First-principles data

## PbMgSeTe (space group P3m1)
r²SCAN results
calculated E_gap: 1.15 eV

## SrAl2ZrO6 (space group R32)
rigid-ion Morse (force field) results
volume per atom: 10.4 Å³ per atom

## HfTiTaN3 (space group P-3m1), P-3m1 ordering, 33% unlike pairs
GGA-PBE results
electronic density of states near the Fermi level (within about 0.4 eV): 0.376 states/eV per atom

## MoSi2-type Au2Al (space group I4/mmm)
PBE+D3(BJ) results
calculated E_gap: 0.00 eV
experimental value: Au2Al (phase not stated): band gap = 0 eV (metallic, no gap)